First-principles data

* 4H-SiC, boron–germanium defect pair (B_C–Ge_Si), 4H polytype, charge 0, spin 1/2, on the hexagonal site of Si and the quasi-cubic site of C, about C1 symmetry, nucleus: C with 4 Si at 1.89 to 1.90 Å, 3.04 Å from the atom with the most spin: PBEsol on HSE06 geometries A_iso(¹³C) 11.4 MHz, ¹³C anisotropic hyperfine parameter b (A∥ = a + 2b) 9.75 MHz, spin density integrated over the atom's Voronoi cell 0.091 electrons